First-principles data

Task: estimate the DFT-HSE06 result for P on In's site near the interface of Al2O3 on In-terminated InP(001) (0.4 Å into the InP from interface 1, the upper cation-terminated (001) face of InP against Al2O3, at a site bonded to 3 O + 2 P) (remark: one site in one model; one charge is only metastable; a charge may be bound only by the small cell; this method missed its lab check).
Answer: (0/-1) charge transition level above the VBM of InP 2.00 eV, energy from the 0/-1 defect transition level up to the InP CBM -0.68 eV, thermodynamic transition level ε(0/-1) relative to the valence band maximum of amorphous Al<sub>2</sub>O<sub>3</sub> 3.72 eV, E<sub>C</sub> − E<sub>t</sub> (0/-1, a-Al<sub>2</sub>O<sub>3</sub>) 1.72 eV, (0/-2) charge transition level above the VBM of InP 1.76 eV and energy from the 0/-2 defect transition level up to the InP CBM -0.44 eV